| compound | space group | case | method | unit-cell edge length a [Å] | unit-cell edge length b [Å] | c-axis length [Å] | density ρ [g/cm³] | average nearest-neighbor distance ⟨d_NN⟩ [Å] | shortest Mn nearest-neighbour distance [Å] |
|---|---|---|---|---|---|---|---|---|---|
| MnFePtPd | Cmmm, #65 | (001)-plane biaxial strain: +2% | DFT-PBEsol | 7.803 | 10.78 | 2.694 | 12.08 | 2.641 | 2.682 |